## ZrN(100) + 1.2 H/nm² (adsorbed on the bare surface), in-plane supercell area: 0.84 nm2
r2SCAN+rVV10 results
work function: 3.07 eV
change in work function from the unmodified surface: 0.79 eV

## a single Ru adatom on two layers of pseudomorphic Co on Rh(111)
GGA-PBEsol results
remark: not checked against measurements; it's partly embedded in the top layer; functionals disagree on its spin; the added element's arrangement is assumed
barrier for exchange with a surface atom: 0.372 eV

## bilayer of GaSe-type GaInS2 (S-In-Ga-S from the bottom) on GaSe in AbbA BaaB stacking, registry given bottom first, anions in caps, strained to a shared lattice constant a
optB86b-vdW results
remark: not checked against measurements; sensitive to the choice of valence shells
interlayer spacing between the facing atomic planes: 3.137 Å

## a single Zr adatom on W(211)
transition-state theory on r2SCAN+rVV10 with PBEsol's prefactor results
remark: this method missed its lab check on barriers; the program warned about an electronic state; the slab's magnetism may be an artefact
rate per path of hopping in the second easiest direction (25 °C): 2.6e-35 s⁻¹
rate per path of hopping in the second easiest direction (100 °C): 8.1e-26 s⁻¹
rate per path of hopping in the second easiest direction (250 °C): 5.3e-15 s⁻¹
rate per path of hopping in the second easiest direction (400 °C): 5.3e-09 s⁻¹

## isolated Cl atom on suspended monolayer h-BN with one N monovacancy, TS geometry for translocation, relaxed defect not the same on both sides, one termed the upper side
RPBE-D3(0) on r2SCAN+rVV10 geometries results
net spin moment: 0.00 μB
size of the largest atomic moment that opposes the main one (in its PAW sphere): 0.33 μB
size of the largest atomic moment (in its PAW sphere): 0.33 μB

## Ni3Si (space group Pm-3m), In on Si's site, rich limits set by the pure elements or spontaneous vacancies, ignoring other compounds
RPBE on r2SCAN geometries results
remark: not checked against measurements
solution energy (Ni-rich, In from bulk In): 0.25 eV
solution energy (Si-rich, In from bulk In): 1.96 eV

## rutile TiO2 (space group P42/mnm), Ga on Ti's site next to Mg on Ti's site, charge -3, atom: Ga with 6 O at 1.93 to 2.00 Å, part of the defect
r2SCAN ΔSCF results
remark: such values missed their lab check, which had only other elements
core-level Ga 2p binding-energy shift (relative to Ga on Ti's site at charge -1): -0.10 eV
initial-state part of the Ga 2p shift (relative to Ga on Ti's site at charge -1): -0.10 eV
final-state (screening) part of the Ga 2p shift (relative to Ga on Ti's site at charge -1): 0.00 eV

## monoclinic P21/c Hf0.5Zr0.5O2 co-doped with Mg (6.25%) and Ta (12.5%) on the cation sublattice, stress-free, Hf13Zr13Ta4Mg2O64 SQS supercell, one configuration
HSE06 results
remark: not checked against measurements
shortest edge of the pseudocubic cell: 5.108 Å
middle edge of the pseudocubic cell: 5.159 Å
longest edge of the pseudocubic cell: 5.292 Å

## dried amorphous SiO2 surface with strained, exposed Si and a free OH density of 1.4 nm⁻², N atom (bonded to 2 C and Si; one of 2 alike) of intact adsorbed SiH(NMe2)3, 0.69 nm⁻² coverage
r2SCAN ΔSCF on r2SCAN+rVV10 geometries results
remark: not checked against measurements; one small patch, and a learned potential made the glass; the surface is metastable, as it has a lower form; at best metastable, as a reacted form is lower
core-level N 1s binding-energy shift (relative to N bonded to 2 C and Si in gaseous SiH(NMe2)3): 0.99 eV
initial-state part of the N 1s shift (relative to N bonded to 2 C and Si in gaseous SiH(NMe2)3): 1.72 eV
final-state (screening) part of the N 1s shift (relative to N bonded to 2 C and Si in gaseous SiH(NMe2)3): -0.73 eV

## amorphous In2O3, In atom (bonded to 5 O; to 6 O without the defect; 3.97 Å from the defect) at interstitial H (charge -1; as a hydroxyl; nearest metals In at 2.3 Å, In at 2.7 Å, In at 2.7 Å, In at 2.8 Å and In at 3.1 Å)
LAK on r2SCAN geometries results
remark: such values missed their lab check, which had only other elements; a learned potential made the glass; it may ionize in a larger cell; metals trap two of the electrons, and in HSE06 such forms are almost never as stable as charge +1; includes a lasting rearrangement of the glass
quadrupole coupling C_Q of ¹¹⁵In: -196 MHz

## amorphous oxide of Ga and Zn in the atomic ratio 1:5, 13 O atoms (those within 4 Å of the defect) at an O vacancy holding two H (charge 0; as two H on metals; the missing O was bonded to 1 Ga and 3 Zn; nearest metals Zn at 1.6 Å, Ga at 2.0 Å, Zn at 2.2 Å, Zn at 2.3 Å and Ga at 3.3 Å)
r²SCAN results
remark: not checked against measurements; a learned potential made the glass
mean initial-state O 1s binding-energy shift (relative to the same atoms without the defect): -0.09 eV

## clean m-HfO2(-111), I atom (in I3Si; bonded to Si, and to Hf of the surface; one of 2 alike) of reacted SiI4 (split into I3Si (on Hf and O) and I (on Hf)), 0.76 nm⁻² coverage
r2SCAN ΔSCF on r2SCAN+rVV10 geometries results
remark: its lab check passed, but had no case like this; other products may be lower
core-level I 3d5/2 binding energy (from the vacuum level of the adsorbate-free surface, calibrated to one measured line): 625.97 eV

## Ti45C30N25 (amorphous), prepared by the melt-quenching technique
GGA-PBEsol results
remark: some light atoms bonded to each other; a learned potential made the glass
density of states at the Fermi level: 0.37 states/(eV atom)

## (001)-oriented polar orthorhombic Hf0.5Zr0.5O2 (space group Pca2_1) between short-circuited oxygen-terminated RuO2(100) electrodes, 8 cation planes thick, ordered alloy, rutile RuO2 strained to fit the film, abrupt single-domain model, polarization counted from cubic fluorite, with 1 O added for each outermost cation at its top interface, polarized away from the top interface, at the interface that the polarization points toward
r2SCAN+rVV10 results
remark: not checked against measurements; the film reconstructed here
areal density of contacts from the film's Zr to the electrode's O: 6.3 per nm²
shortest length of contacts from the film's Zr to the electrode's O: 2.04 Å
mean length of contacts from the film's Zr to the electrode's O: 2.22 Å
areal density of contacts from the film's Hf to the electrode's Ru: 6.3 per nm²
shortest length of contacts from the film's Hf to the electrode's Ru: 2.68 Å
mean length of contacts from the film's Hf to the electrode's Ru: 3.22 Å

## α-Al2O3 (space group R-3c), Cl on O's site next to La on Al's site, charge 0, spin 1/2, about C1 symmetry, nucleus: Cl with 3 Al at 2.13 to 2.25 Å and 1 La at 2.61 Å, part of the defect, 2.61 Å from the atom with the most spin
r2SCAN on HSE06 geometries results
remark: this charge is never the stable one; the sign means little, as η is near 1
quadrupole coupling eQVzz/h of ³⁵Cl: 16.2 MHz

## the aqueous cleavage of the Si-N bond of SiF3-N(SiH3)2 (a cluster model of silicon nitride) by water, 4 further explicit waters, in pure water, associative path
B3LYP-D4/C-PCM results
remark: this method missed its lab check; ωB97M-V's Si-N barriers are far below those from measured etch rates
Gibbs energy rise at 25 °C (between the two points that set ωB97M-V's barrier): 29.9 kJ/mol